PET-OMat-S (machine-learned potential) gives Ni$_{3}$GeSi$_{2}$ (space group P2$_{1}$/m) a mean atomic volume of 12.1 Å³ per atom. DFT (PBEsol) predicts that CoFe$_{2}$O$_{4}$ (space group Fd$\bar{3}$m) (-2% biaxial strain in the (001) plane) has a mean atomic volume of 9.2 Å³ per atom. PBEsol+D3 gives BeZn$_{2}$S$_{2}$Te (space group Imm2) an average electron effective mass of 0.18 m_0. DFT-LDA gives Pd$_{6}$Ge$_{2}$Si (space group P$\bar{6}$2c) (remark: doubtful: it includes the strain energy of another functional's geometry) a formation enthalpy of -0.59 eV per atom. BLYP gives Hg$_{4}$S$_{2}$SeTe (space group P3m1) a calculated E$_{g}$ of 0.00 eV. PBEsol+SOC predicts that ordered Ta$_{0.5}$Nb$_{0.5}$N (space group P$\bar{6}$m2) (+2.4% biaxial strain in the (10-10) plane) has a density of electronic states g(E) within roughly 0.2 eV on either side of the Fermi level of 0.190 states/eV per atom and a mean Fermi velocity ⟨v$_{F}$⟩ of 4.115 10⁵ m/s. DFT (PBE) gives CuAlO$_{2}$ (space group R3m) a calculated E$_{g}$ of 0.00 eV. vdW-DF-C09 gives NaSr2SiI (space group P4mm) (+6.75% shear strain between [100] and [001]) a ΔE vs. the undeformed cell of 1.168 meV per atom and a shear stress of 0.125 GPa. DFT-LDA gives a sheet of TlI a lowest q = 0 optical phonon frequency ν$_{opt}$ (minus sign if imaginary) of 19.95 cm^-1. In experiments on Ag (Fm-3m), the shear modulus is 30.3 GPa (fcc), the Young's modulus is 79 GPa (fcc), the C11 is 124 GPa (fcc, 298 K) and the C12 is 93 GPa (cubic, single crystal, 298 K, adiabatic). revPBE predicts that Ag has a density of electronic states g(E) within roughly 0.2 eV on either side of the Fermi level of 0.276 states/eV per atom, a mean Fermi velocity ⟨v$_{F}$⟩ of 14.07 10⁵ m/s, a shear modulus (VRH average) of 25.40 GPa, a VRH Young's modulus of 68.96 GPa, an elastic tensor component C$_{11}$ of 95.35 GPa and an elastic tensor component C$_{12}$ of 73.11 GPa. r²SCAN+D3(BJ) gives InGaSe2 (space group R3m) (+4.5% uniaxial strain along [1-100]) an a of 4.002 Å, a c-axis length of 24.42 Å, a mass density of 5.180 g/cm^3, a mean distance to the closest neighbouring atom of 2.560 Å, a minimum first-shell coordination distance d$_{min}$ of In of 2.615 Å and a longest In–neighbour distance in the first coordination sphere of 2.636 Å. PBEsol+SOC gives K$_{2}$PdC$_{2}$ (space group P$\bar{3}$m1) (on the lattice of Rb2PdC2) an average electron effective mass of 0.37 m_0.